First-principles data

| compound | symmetry | theory | remark | result |
|---|---|---|---|---|
| tetragonal AlGaAs2(112) [zincblende (110)]/cubic ErNiSb(110) | - | r²SCAN+rVV10 with HSE06 band edges | 4f levels left out | valence band offset (AlGaAs2 relative to ErNiSb) -0.521 eV; conduction band offset (AlGaAs2 relative to ErNiSb) 0.831 eV |
| PdW in contact with ZrO2 | - | r²SCAN | a learned potential made the glass | work function Φ of the detached electrode 4.42 eV; work per unit area to separate the interface without relaxation 1.73 J/m² |
| Al0.6Hf0.4O1.7/4H-SiC interface | - | r²SCAN | a learned potential made the glass | density of the insulating layer 5.74 g/cm3; electronic contribution to the insulator's dielectric constant 3.25 |
| cubic antiperovskite K3OI(100) on cubic CaS(100), fit 2 | - | r²SCAN+rVV10 | - | interfacial work of separation 0.597 J/m²; shortest interfacial contact distance 2.24 angstrom; interface dipole -2.22 eV |
| bilayer with MgI2 on top of CdPSe3 | - | r²SCAN+rVV10 | - | interlayer binding energy per unit area 10.3 meV Å⁻²; interface spacing 3.78 angstrom; interface dipole -0.0477 eV |
| film of Rh on InAlP2(001) | - | r²SCAN with HSE06 band edges | this method failed a lab check: a barrier's change between two contacts on one III–V crystal; this method failed a lab check: a barrier's change between two nitrides or other such compounds on Si or Ge | barrier height ΦBn 1.10 eV; barrier height ΦBp 1.13 eV |
| monoclinic Ni3Sn4(20-1) on orthorhombic CaH2(001) | - | r²SCAN+rVV10 | - | shortest interfacial contact distance 1.59 angstrom; interface dipole 1.86 eV |
| β-Ga2O3/β-Al0.75In0.25GaO3 on a (−201) β-Al0.75In0.5Ga0.75O3 substrate | - | a dielectric-dependent hybrid with spin–orbit coupling | - | conduction band offset (β-Al0.75In0.25GaO3 relative to β-Ga2O3) 0.548 eV; calculated band gap of β-Ga2O3 4.78 eV; calculated band gap of β-Al0.75In0.25GaO3 5.30 eV |
| LaScO3/SrZrO3 on BiScO3(001) | - | a dielectric-dependent hybrid with spin–orbit coupling | this method failed a lab check: barrier for electrons | conduction band offset (SrZrO3 relative to LaScO3) -0.873 eV |
| rhombohedral Ba3As2O8(0001)/tetragonal BaZrN2(001) | - | r²SCAN+rVV10 with HSE06 band edges | - | valence band offset (Ba3As2O8 relative to BaZrN2) -3.36 eV; conduction band offset (Ba3As2O8 relative to BaZrN2) 0.926 eV |
| IrPb in contact with SiO2 | - | r²SCAN with HSE06 band edges | a learned potential made the glass; doubtful | barrier height ΦBp 5.25 eV |
| P42/mnm MoO2(101) on P63/mmc Hf(10-11) | - | r²SCAN+rVV10 | - | interfacial work of separation 4.12 J/m²; shortest interfacial contact distance 1.98 angstrom |
| monoclinic Ba3P14(010) on wurtzite-stannite Cu2CdSiS4(110) | - | r²SCAN+rVV10 | - | interfacial work of separation 0.713 J/m²; shortest interfacial contact distance 2.22 angstrom; interface dipole -0.0402 eV |
| cubic FeNi3(110) on cubic HfO2(110) | - | r²SCAN+rVV10 with HSE06 band edges | this method failed a lab check: a barrier's change between two metals on one substrate | barrier height ΦBn 2.11 eV; barrier height ΦBp 3.32 eV |
| Sc3MgN | Pm-3m | r²SCAN | - | ΔHf -0.90 eV per atom |
| cubic TiPtGe(110)/tetragonal CuInSe2(110) | - | r²SCAN+rVV10 with HSE06 band edges | - | valence band offset (TiPtGe relative to CuInSe2) 0.639 eV; conduction band offset (TiPtGe relative to CuInSe2) 1.40 eV |
| orthorhombic InPO4(001)/hexagonal MoSe2(0001) | - | r²SCAN+rVV10 with HSE06 band edges | - | valence band offset (InPO4 relative to MoSe2) -0.606 eV; conduction band offset (InPO4 relative to MoSe2) 2.52 eV |
| rhombohedral Cs2O(0001)/cubic GaAs(111)A, fit 2 | - | r²SCAN+rVV10 with HSE06 band edges | - | valence band offset (Cs2O relative to GaAs) 0.573 eV; conduction band offset (Cs2O relative to GaAs) 1.53 eV |
| Al2O3(01−12) (corundum type) covered by CuPd(110) | - | r²SCAN+rVV10 | this method failed a lab check: a work of adhesion's change between two substrates | interfacial work of separation 1.31 J/m²; adhesion work (no more than twice the surface energy of the metal) 1.31 J/m²; Young–Dupré contact angle 109 ° |
| ε-ZnO2H2(101) on hexagonal ZnO(10-10) | - | r²SCAN+rVV10 | - | interfacial work of separation 1.29 J/m²; shortest interfacial contact distance 1.62 angstrom; interface dipole -0.299 eV |
| cubic Cu3NbS4(100)/cubic SrTiO3(100) | - | r²SCAN+rVV10 with HSE06 band edges | - | valence band offset (Cu3NbS4 relative to SrTiO3) -0.133 eV; conduction band offset (Cu3NbS4 relative to SrTiO3) -0.891 eV |
| α-Al(100) on tetragonal NbO2(101), fit 2 | - | r²SCAN+rVV10 with HSE06 band edges | this method failed a lab check: a barrier's change between two metals on one substrate | barrier height ΦBn 0.428 eV; barrier height ΦBp 1.09 eV |
| rutile-type RuO2(100) on cubic ZnSe(110) | - | r²SCAN+rVV10 with HSE06 band edges | this method failed a lab check: a barrier's change between two metals on one substrate | barrier height ΦBn 0.772 eV; barrier height ΦBp 1.57 eV |
| tetragonal K2MgH4(001) on cubic CaTe(100) | - | r²SCAN+rVV10 | - | interfacial work of separation 0.251 J/m²; shortest interfacial contact distance 2.29 angstrom; interface dipole -1.27 eV |
| ilmenite-type CaSnO3(01-12) on tetragonal CuGaSe2(101) | - | r²SCAN+rVV10 | - | interfacial work of separation 0.737 J/m²; shortest interfacial contact distance 1.90 angstrom; interface dipole -1.51 eV |
| cubic LaPd3(111) on hexagonal NaO(0001) | - | r²SCAN+rVV10 | this method failed a lab check: work of separation | interfacial work of separation 2.06 J/m² |
| P21/c MoO2(10-1) on Pm-3m MgPd(110) | - | r²SCAN+rVV10 | - | interfacial work of separation 1.44 J/m²; shortest interfacial contact distance 1.94 angstrom; contact potential across the interface 0.532 eV |
| Fd-3m La2Hf2O7(110) on Pn-3m Cu2O(110) | - | r²SCAN+rVV10 with HSE06 band edges | - | valence band offset (La2Hf2O7 relative to Cu2O) -2.38 eV; conduction band offset (La2Hf2O7 relative to Cu2O) 1.57 eV |
| hexagonal AuSn(0001) on monoclinic YNbO4(010) | - | r²SCAN+rVV10 | this method failed a lab check: work of separation | interfacial work of separation 0.252 J/m² |
| hexagonal V2AlC(0001) on monoclinic LaTaO4(100), fit 2 | - | r²SCAN+rVV10 | this method failed a lab check: work of separation | interfacial work of separation 1.63 J/m² |
| P-4m2 CdZnTe2(100) [zincblende (110)] on P42/mnm GeO2(110) | - | r²SCAN+rVV10 | - | interfacial work of separation 0.848 J/m²; shortest interfacial contact distance 2.26 angstrom; interface dipole -0.952 eV |
| NbSi2 on GaSb(001) | - | r²SCAN with HSE06 band edges | this method failed a lab check: a barrier's change between two contacts on one III–V crystal; this method failed a lab check: a barrier's change between two nitrides or other such compounds on Si or Ge | barrier height ΦBn 0.478 eV; barrier height ΦBp 0.0596 eV |